Calculated properties

At the HSE06 level, Ba$_{3}$Pt$_{2}$AuAs$_{3}$ (R32) shows an average volume per atom of 26.5 Å3/atom.
At the HSE06 level, ZrIrCu (Cmcm) (at 10 GPa) shows an average volume per atom of 15.6 Å3/atom.